{"compound": "a-InGaZnO4", "system": "In atom (neighbours O at 2.04, 2.04, 2.14, 2.15 and 2.31 Å; nearest metal Ga at 2.84 Å; 2.7 Å from the defect) at interstitial H (charge +1; as a hydroxyl; nearest metals Ga at 2.4 Å, Ga at 2.6 Å, In at 2.7 Å, In at 2.8 Å and In at 2.8 Å)", "method": "r²SCAN", "remark": "such values missed their lab check, which had only other elements; a learned potential made the glass", "C_Q(¹¹⁵In) [MHz]": 228, "asymmetry ηQ of the quadrupole coupling tensor": 0.66}